Computed values

[SevenNet-l3i5 (machine-learned potential)] Cr₅Te₃S₅ (Cm): bulk modulus = 51 GPa
[DFT (PBEsol)] AlGa₅P₃As₃ (Cm): bulk modulus = 77 GPa
[vdW-DF-cx] Na4BrF3 (Pm-3m): bulk modulus = 29 GPa
[PET-OMat-S (machine-learned potential)] NiPt₂Fe₃ (C2/m): bulk modulus = 178 GPa